DFT (LDA) predicts that Pb₂RuBiO₆ (P2₁/c) (remark: not the ground state; doubtful: it includes the strain energy of another functional's geometry) has a formation enthalpy of -1.4 eV per atom.
DFT-r2SCAN gives C substituting for N (site 4 of 4) in Zr3Ti4N7 (R-3m) (4.76% C) a lattice constant a of 3.116 Å, a cell parameter along the c axis of 53.19 Å, an average distance from the dopant site to its 6 nearest neighbors of 2.247 Å and a ΔV_atom/V_atom of 0.480 %.
MACE-MPA-0 (machine-learned potential) gives TbTaO4 (C2/c) a volume per atom of 13 Å³/atom.
PET-MAD-S 1.6 (machine-learned potential) gives the Cs₂SnCl₂At₂ (100) surface (I4/mmm) (11.1 Å thick film) an E_surf of 0.1 J/m^2.
LAK gives a neutral Mg-on-Sb antisite defect (Mg(Sb)) in Mg₂Pd₃Sb (P-3m1) (36 atoms per supercell, pure elements as reference) (remark: doubtful: it includes the strain energy of another functional's geometry) an energy of formation of -0.7 eV.
rVV10 gives TaNi₃ (R-3m) a mean density of states in a window of roughly ±0.4 eV centred on EF of 0.701 states/eV per atom.
HISS predicts that the Pd₂Au₅Ag₂ (001) surface (C2/m) (8.1 Å thick film) (remark: doubtful: it includes the strain energy of another functional's geometry) has an E_surf of 1.1 J/m^2.
DFT-HSE06 predicts that the Pt₅NiGeSi₂ (010) surface (Amm2) (11.5 Å thick film) has a mean density of states in a window of roughly ±0.2 eV centred on EF of 0.178 states/eV per atom.
GW (G0W0 from r²SCAN) predicts that a neutral N vacancy (site 4 of 6) in ScGa4AlN6 (P3m1) (36-atom cell) has a calculated largest eigenvalue gap in the neighborhood of the Fermi level of 1.508 eV and a calculated energy of the lowest unoccupied state relative to the highest occupied state of 1.240 eV.
DFT-r2SCAN gives a substitutional Cu impurity at the Pt site (Cu(Pt)) in La₂PtAuZn₄ (Amm2) (substituted fraction x = 1/4) a mean density of states in a window of roughly ±0.4 eV centred on EF of 0.533 states/eV per atom.
DFT-HSE06 predicts that Ga₂NbPO₈ (P-4) has an electron effective mass of 0.90 m₀.
DFT-HSE06 predicts that a neutral P vacancy (V(P)) (site 4 of 5) in Ga₅AlP₅Sb (Pmm2) (24 atoms per supercell, pure elements as reference) (remark: doubtful: it includes the strain energy of another functional's geometry) has an energy of formation of 3.1 eV.
TM predicts that Cs₂CuMnI₆ (I4/mmm) (remark: doubtful: it includes the strain energy of another functional's geometry) has a formation enthalpy of -1.0 eV per atom.
SevenNet-0 (machine-learned potential) gives a substitutional vanadium impurity at the Mn site in Hf₂MnFeIr₂Al₂ (P-4m2) (substituted fraction x = 1/4) a ΔE_sub of 0.2 eV.
M06-SX gives FrRbK₂Br₂Cl₂ (P2/m) a volume per atom of 39 Å³/atom.
DFT-r2SCAN gives a neutral Ge vacancy (V(Ge)) (site 5 of 7) in SnGe₇ (Imm2) (cell size N_atoms = 32) an average nearest-neighbor outward relaxation at the defect site of -0.479 Å and a maximum atomic displacement in the host lattice of 1.796 Å.
DFT-r2SCAN gives a substitutional Zn impurity at the Mn site (Zn(Mn)) (next to 6 Fe and 6 Mn) in Mn₂Fe₅Co (P3m1) (25% Zn-doped) a mean density of states in a window of roughly ±0.4 eV centred on EF of 0.867 states/eV per atom, a spin polarization ratio near the Fermi energy of -65.13 %, a total spin moment ms of the cell of 42.3 Bohr magnetons and a highest spin moment of any atom of 3.627 Bohr magnetons.
rVV10 predicts that a substitutional Sc impurity at the vanadium site (Sc(V)) in 1T-VS₂ (P-3m1) (substituted fraction x = 1/9) has a mean density of states in a window of roughly ±0.4 eV centred on EF of 0.610 states/eV per atom, a spin polarization ratio near the Fermi energy of 34.16 %, a total spin moment ms of the cell of 5.873 Bohr magnetons and a highest spin moment of any atom of 0.757 Bohr magnetons.
HSE03 predicts that a substitutional H impurity at the O site (H(O)) (3-fold site) in a sheet of PdSeO₃ (substituted fraction x = 1/18) has a calculated largest eigenvalue gap in the neighborhood of the Fermi level of 1.050 eV, a calculated energy of the lowest unoccupied state relative to the highest occupied state of 1.050 eV, a total spin moment ms of the cell of 1 Bohr magnetons and a highest spin moment of any atom of 0.365 Bohr magnetons.
DFT (LDA) gives SbPS₄ (C222₁) (remark: without LO-TO splitting) a highest optical phonon frequency at Γ of 615 cm^-1.
r²SCAN-L gives Ti₂CoCu₃Al₂ (Pm) a mean density of states in a window of roughly ±0.4 eV centred on EF of 0.688 states/eV per atom.
DFT-HSE06 predicts that the (110) surface of La5NS4 (I4/mmm) (5.7 Å film) has a mean density of states in a window of roughly ±0.2 eV centred on EF of 0.324 states/eV per atom.
DFT-HSE06 predicts that the In₂Al₂PAs₃ (11-20) surface (P3m1) (10.3 Å thick film) has an E_surf of 0.5 J/m^2.
DFT-PBEsol gives the Ca₂Pt₂Sn (100) surface (Immm) (4.4 Å thick film) an E_surf of 1.0 J/m^2.
DFT-HSE06 gives Ge₂As₂Te₅ (P-3m1) a calculated largest eigenvalue gap in the neighborhood of the Fermi level of 0.518 eV and a calculated energy of the lowest unoccupied state relative to the highest occupied state of 0.518 eV.
r²SCAN+D3(BJ) gives a substitutional F impurity at the O site (F(O)) (site 1 of 2) in BaO₂ (Cmce) (substituted fraction x = 1/16) a ΔE_sub of -2.1 eV.
r²SCAN+SOC gives a substitutional Ge impurity at the Si site (Ge(Si)) in Sc₆PdSi₂ (P31m) (substituted fraction x = 1/6) (remark: doubtful: it includes the strain energy of another functional's geometry) a ΔE_sub of -0.4 eV.
DFT-PBEsol gives neutral interstitial He (Heᵢ) in CaNi₂RuO₆ (R3) (40 atoms per supercell, pure elements as reference) (remark: doubtful) an energy of formation of 1.3 eV.
DFT-PBEsol gives a neutral Zn interstitial in Sr2CuZn2Sb3 (P63/mmc) (48-atom cell, from the pure elements) an energy of formation of 1.1 eV.
rev-vdW-DF2 predicts that TaSn₃S₇Se (P3m1) has a mean density of states in a window of roughly ±0.4 eV centred on EF of 0.201 states/eV per atom.
MS-PBEl predicts that Ta₂Nb₄As₃P₃ (Cm) has a mean density of states in a window of roughly ±0.4 eV centred on EF of 0.238 states/eV per atom.
r²SCAN+SOC predicts that Sc on a lattice site (Sc(Au)) in Au (Im-3m) (substituted fraction x = 1/32) (remark: doubtful) has a ΔE_sub of -2.6 eV.